First-principles data

r2SCAN meta-GGA run on Ni2Pd3Pt3 (Immm, No. 71) finished: magnitude of the spin contribution to the nickel magnetic moment in the presence of SOC = 1.07 μ_B, net spin magnetic moment including spin–orbit interaction = 3.81 μB per formula unit
r2SCAN meta-GGA run on CrNiPt2 (P4/mmm, No. 123) finished: magnitude of the spin contribution to the chromium magnetic moment in the presence of SOC = 2.96 μ_B, magnitude of the spin contribution to the nickel magnetic moment in the presence of SOC = 0.72 μ_B, net spin magnetic moment including spin–orbit interaction = 3.87 μB per formula unit
r2SCAN meta-GGA run on Li3Y2PaS6 (C2/m, No. 12) finished: magnitude of the spin contribution to the protactinium magnetic moment in the presence of SOC = 0.90 μ_B
r2SCAN meta-GGA run on HfTi2Al (Cmcm, No. 63) finished: magnitude of the spin contribution to the titanium magnetic moment in the presence of SOC = 0.34 μ_B
r2SCAN+rVV10 run on Ba2PbPuS5 (Cmc21) finished: magnitude of the spin contribution to the plutonium magnetic moment in the presence of SOC = 4.07 μ_B
r2SCAN meta-GGA run on VNi4Ir (Cmcm) finished: magnitude of the spin contribution to the vanadium magnetic moment in the presence of SOC = 0.41 μ_B, magnitude of the spin contribution to the nickel magnetic moment in the presence of SOC = 0.29 μ_B, magnitude of the spin contribution to the iridium magnetic moment in the presence of SOC = 0.21 μ_B, net spin magnetic moment including spin–orbit interaction = 0.78 μB per formula unit
r2SCAN+U run on Ba2LaPuO6 (P21/c, No. 14) finished: magnitude of the spin contribution to the plutonium magnetic moment in the presence of SOC = 2.61 μ_B
r2SCAN+U run on Ag4NiTeO6 (P-1, No. 2) finished: magnitude of the spin contribution to the nickel magnetic moment in the presence of SOC = 1.68 μ_B, net spin magnetic moment including spin–orbit interaction = 2.00 μB per formula unit